formula; case; functional; remark; result
the aqueous cleavage of the Ge-Si bond of Ge(SiH3)(OH)2-SiH3 (a cluster model of SiGe) by F⁻; 1 further explicit water, etchant at 1 mol/L, an alternative to the lowest path found, associative path; DLPNO-CCSD(T)/CBS//B3LYP-D4 plus ωB97M-V/SMD solvation; "this method missed its lab check; with so few waters the separated reactants lie too high, so the etchant seems too reactive; ωB97M-V's barriers for Ge and SiGe are far above those from measured etch rates"; Gibbs energy barrier at 25 °C (largest rise from the reactants or any minimum reached first) 101.9 kJ/mol
reaction of H2F3⁻(aq) with the low-k SiOCH model cluster Si(CH3)3-OSiH3 that cleaves the Si–O bond; 1 M etchant, +3 explicit H2O, direct reaction, no adduct formed; LC-ωPBE-D3(BJ)/SMD//B3LYP-D4; this method missed its lab check; "Gibbs energy barrier at 25 °C (largest rise from the reactants or any minimum reached first) 85.5 kJ/mol; log10 of the Eyring rate per bond in s⁻¹ (25 °C, 1 mol/L of etchant) -2.2"
Si–Ge oxidation reaction between HO2⁻ and the SiH(SiH3)2–GeH3 molecular cluster model of SiGe in aqueous solution; multistep oxidation in 1 M etchant with 3 extra explicit solvent waters; LC-ωPBE-D3(BJ)/SMD//B3LYP-D4; "this method missed its lab check; ωB97M-V's barriers for Ge and SiGe are far above those from measured etch rates"; "Gibbs energy barrier at 25 °C (largest rise from the reactants or any minimum reached first) 73.3 kJ/mol; log10 of the Eyring rate per bond in s⁻¹ (25 °C, 1 mol/L of etchant) 0.0"
aqueous-phase H2O2 oxidation of the Ge-H bond in the Ge(GeH3)2F-H cluster model of Ge; 3 additional explicit water molecules, 1 M etchant, single-step oxidation, alternative to the lowest pathway found; ωB97M-V/SMD//B3LYP-D4; "this method missed its lab check; probably too high, as this functional overestimates saddles with a long O-O bond; ωB97M-V's barriers for Ge and SiGe are far above those from measured etch rates"; Gibbs energy barrier at 25 °C (largest rise from the reactants or any minimum reached first) 163.7 kJ/mol
aqueous cleavage of the In-O bond of [In(OH)3-OSi(OH)3]⁻ (a cluster model of a silicate of In) by acid hydrolysis with H3O⁺; 3 additional explicit water molecules, 1 M etchant, hydrolysis; ωB97M-V/SMD//B3LYP-D4; "this method missed its lab check; the metal has fewer neighbors than in many solids, so may react far more easily than its film; the metal may hold too few waters; ωB97M-V's barriers on metals are below measured ones; forms with a further bridge, which can be much lower, were left out"; "Gibbs energy barrier at 25 °C (largest rise from the reactants or any minimum reached first) 38.9 kJ/mol; log10 of the Eyring rate per bond in s⁻¹ (25 °C, 1 mol/L of etchant) 6.0"
cleavage of the In–N bond by H3PO4 in water for the InCl2(H2O)-NH2 cluster model of InN; pathway with the entering group first bound to the metal, at 1 M etchant with 3 more explicit waters; ωB97M-V/C-PCM//B3LYP-D4; "this method missed its lab check; the metal has fewer neighbors than in many solids, so may react far more easily than its film; the metal may hold too few waters; ωB97M-V's barriers on metals are below measured ones"; "Gibbs energy barrier at 25 °C (largest rise from the reactants or any minimum reached first) 69.2 kJ/mol; log10 of the Eyring rate per bond in s⁻¹ (25 °C, 1 mol/L of etchant) 0.7"
cleavage of the B–O bond by HF in water for the B(OH)2-OB(OH)2 cluster model of B2O3; 3 additional explicit H₂O, etchant at 1 mol L⁻¹, associative reaction path; ωB97M-V/SMD//B3LYP-D4; this method missed its lab check; "Gibbs energy barrier at 25 °C (largest rise from the reactants or any minimum reached first) 49.0 kJ/mol; log10 of the Eyring rate per bond in s⁻¹ (25 °C, 1 mol/L of etchant) 4.2; log10 of the second-order Eyring rate constant per bond in L mol⁻¹ s⁻¹ (25 °C, dilute limit) 4.2"
aqueous cleavage of the Si-H bond of Si(SiH3)3-H (a cluster model of silicon) by water (helped by F⁻); 3 additional explicit waters, etchant concentration 1 mol/L, associative mechanism, alternative to the lowest-energy path located; ωB97M-V/C-PCM//B3LYP-D4; this method missed its lab check; Gibbs energy barrier at 25 °C (largest rise from the reactants or any minimum reached first) 154.6 kJ/mol
cleavage of the Si–Si bond in the Si cluster model Si(OH)3-SiH3 by NH3 in water; 3 additional explicit H₂O, etchant at 1 mol L⁻¹, associative reaction path; r2SCAN-D4/SMD//B3LYP-D4; this method missed its lab check; "Gibbs energy barrier at 25 °C (largest rise from the reactants or any minimum reached first) 96.5 kJ/mol; log10 of the Eyring rate per bond in s⁻¹ (25 °C, 1 mol/L of etchant) -4.1"
ethylenediamine-assisted hydrolysis of the Si–N bond in the silicon nitride cluster model Si(NH2)2(OH)-NHSiH3 in aqueous solution; 3 additional explicit waters, etchant concentration 1 mol/L, associative mechanism, alternative to the lowest-energy path located; PBE0-D3(BJ)/SMD//B3LYP-D4; "this method missed its lab check; ωB97M-V's Si-N barriers are far below those from measured etch rates"; Gibbs energy barrier at 25 °C (largest rise from the reactants or any minimum reached first) 54.7 kJ/mol
aqueous oxidation of the Ge-H bond of GeH(GeH3)2-H (a cluster model of germanium) by H2O2 with F⁻; concerted oxidation pathway, 3 extra explicit waters, 1 mol L⁻¹ pre-associated etchant; LC-ωPBE-D3(BJ)/SMD//B3LYP-D4; "this method missed its lab check; B3LYP-D4 and ωB97M-V disagree, so the saddle may be misplaced; ωB97M-V's barriers for Ge and SiGe are far above those from measured etch rates"; "Gibbs energy barrier at 25 °C (largest rise from the reactants or any minimum reached first) 184.4 kJ/mol; log10 of the Eyring rate per bond in s⁻¹ (25 °C, 1 mol/L of preassociated etchant) -19.5"
cleavage of the Ga–Sb bond by HBr in water for the GaCl2(H2O)-SbH2 cluster model of GaSb; 3 more explicit waters, c(etchant) = 1 mol/L, etchant preassembled, direct reaction with no adduct, alternative to the lowest route found; r2SCAN-D4/SMD//B3LYP-D4; "this method missed its lab check; a structure keeps a stray imaginary mode; the vibrations don't confirm a saddle; the metal has fewer neighbors than in many solids, so may react far more easily than its film; the metal may hold too few waters; ωB97M-V's barriers on metals are below measured ones"; Gibbs energy barrier at 25 °C (largest rise from the reactants or any minimum reached first) 68.0 kJ/mol
the aqueous cleavage of the Si-Si bond of SiF-Si under the dimer of a nine-atom cage cut from Si(100) and capped with H (a cluster model of silicon) by F⁻; 3 further explicit waters, etchant at 1 mol/L, associative path; PBE0-D3(BJ)/SMD//B3LYP-D4; "this method missed its lab check; rough, as its top isn't a saddle"; "Gibbs energy barrier at 25 °C (largest rise from the reactants or any minimum reached first) 78.4 kJ/mol; log10 of the Eyring rate per bond in s⁻¹ (25 °C, 1 mol/L of etchant) -0.9"
aqueous-phase scission of the silicon–oxygen bond in SiF3-OSiF3 (a molecular model for SiO2) by the HF2⁻ ion; 3 additional explicit H₂O, etchant at 1 mol L⁻¹, associative reaction path; PBE0-D3(BJ)/SMD//B3LYP-D4; "this method missed its lab check; rough, as its top isn't a saddle; a lower path may exist"; "Gibbs energy barrier at 25 °C (largest rise from the reactants or any minimum reached first) 60.9 kJ/mol; log10 of the Eyring rate per bond in s⁻¹ (25 °C, 1 mol/L of etchant) 2.1"
the aqueous cleavage of the Si-N bond of Si(NH2)3-NH2 (a cluster model of silicon nitride) by HCl; 3 further explicit waters, etchant at 1 mol/L, its parts already together, direct path with no adduct; LC-ωPBE-D3(BJ)/SMD//B3LYP-D4; "this method missed its lab check; a lower path may exist; ωB97M-V's Si-N barriers are far below those from measured etch rates"; "Gibbs energy barrier at 25 °C (largest rise from the reactants or any minimum reached first) 52.5 kJ/mol; log10 of the Eyring rate per bond in s⁻¹ (25 °C, 1 mol/L of preassociated etchant) 3.6"
aqueous cleavage of the Si-F bond of Si(SiH3)3-F (a cluster model of silicon after a halogen's etch) by water (helped by NH4⁺); 1 M etchant, +3 explicit H2O, direct reaction, no adduct formed; PBE0-D3(BJ)/SMD//B3LYP-D4; this method missed its lab check; "Gibbs energy barrier at 25 °C (largest rise from the reactants or any minimum reached first) 81.1 kJ/mol; log10 of the Eyring rate per bond in s⁻¹ (25 °C, 1 mol/L of etchant) -1.4"